| Compound | Space group | Case | Theory | Remark | d_min(In-N) at the N core [angstrom] | Maximum In–N bond length at the N core [angstrom] | Length of the shortest nitrogen-nitrogen bond at the N core [angstrom] | Longest N–N bond length in the N dislocation core [angstrom] |
|---|---|---|---|---|---|---|---|---|
| InN | P63mc | 90° basal-plane Shockley partial, Burgers vector 1/3⟨1-100⟩, line along ⟨11-20⟩, glide plane (0001), core structure: glide set, with the double-period reconstruction, dipole array with cores 17 Å apart | r2SCAN | not checked against measurements; the cell has little or no gap, so it may not be converged | 2.11 | 2.43 | 1.52 | 1.54 |